With PBEsol, we obtain for ordered PtNiSi0.5Ge1.5 in Pm (+1% uniaxial strain along [001]) a density of states within about 0.2 eV of the Fermi energy of 0.372 states/eV per atom, a strain energy E_s of 0.535 meV atom⁻¹ and a uniaxial stress (+ tensile, − compressive) of 1.283 GPa.
With PBEsol, we obtain for ordered Ta0.5Nb0.5As0.5P0.5 in Cm an average volume per atom of 16 Å3/atom.
With PBE, we obtain for WVSi in I4mm a ρ of 10.40 g/cm^3, a mean nearest-neighbour distance of 2.636 Å, a cell length a of 3.198 Å, a cell parameter along the c axis of 8.208 Å and an average distance from the V site to its 10 nearest neighbors of 2.659 Å.
Calculations on Y2HfTiO7 in Cm with PBEsol yield a hole effective mass (harmonic mean over directions) of 1.504 m0.
With PBE, we obtain for PdNiSi2 in P2_1/m (remark: doubtful: the k-mesh, or the interpolation on it, may be too coarse) a density of states within about 0.2 eV of the Fermi energy of 0.326 states/eV per atom.
With MACE-MPA-0 (machine-learned potential), we obtain for Ba2ScNbSe6 in Fm-3m a longitudinal wave velocity of the polycrystalline aggregate of 3.563 km s⁻¹, a transverse wave speed c_T in a polycrystalline solid of 1.667 km s⁻¹ and a Debye temperature from elastic wave velocities of 183.8 K.
Calculations on TiS2 in Pa-3 with HSE06 yield a computed energy gap of 0.0 eV. As measured, TiS2 (C6, P-3m1) has an optical gap of 0.7 eV (298 K, Ti1+xS2, x near 0).
Calculations on Ti2V2Si3Ge in Pm (+2.4% uniaxial strain along [100], other dimensions held) with r²SCAN yield a density of states within about 0.2 eV of the Fermi energy of 0.644 states/eV per atom, a strain energy E_s of 7.528 meV atom⁻¹ and a uniaxial stress (+ tensile, − compressive) of 7.021 GPa.
Calculations on NbRe2 in P-3m1 with MACE-MPA-0 (machine-learned potential) yield a C11 of 321.2 GPa, a C12 of 209.5 GPa, a C13 of 152.3 GPa, a C33 of 237.1 GPa and a C44 of 6.13 GPa.
With PBEsol, we obtain for a freestanding sheet of TiSSe an E_vac − E_F of 5.5 eV.
Calculations on 1T-RhTe2 in P-3m1 with PBE yield a density of states within about 0.2 eV of the Fermi energy of 0.566 states/eV per atom and an average electron speed at the Fermi level of 5.911 10⁵ m/s.
With PBE, we obtain for Hf2ZrNbO8 in Pmm2 (+1.5% uniaxial strain along [100]) (remark: doubtful) a density of states within about 0.4 eV of the Fermi energy of 0.259 states/eV per atom.
With PBEsol, we obtain for ordered InAs0.75Sb0.25 in Cm (+1.6% uniaxial strain along [100]) a cell length a of 14.77 Å, a cell length b of 4.375 Å, a cell parameter along the c axis of 7.564 Å, a ρ of 5.570 g/cm^3, a mean nearest-neighbour distance of 2.665 Å and a minimum first-shell coordination distance d_min of In of 2.626 Å.
With PET-MAD-S 1.6+D3(BJ) (machine-learned potential), we obtain for NaLiTiMoO6 in R3 an average volume per atom of 11 Å3/atom.
With HSE06@PBE, we obtain for ordered Sn0.5Si0.5C in P-4m2 (-0.5% biaxial strain in the (100) plane) a computed energy gap of 1.9 eV.
Calculations on Co2Ni2SiGe in Pm (+0.75% uniaxial strain along [001]) with PET-OMat-S (machine-learned potential) yield a strain energy E_s of 0.413 meV atom⁻¹ and a uniaxial stress (+ tensile, − compressive) of 1.552 GPa.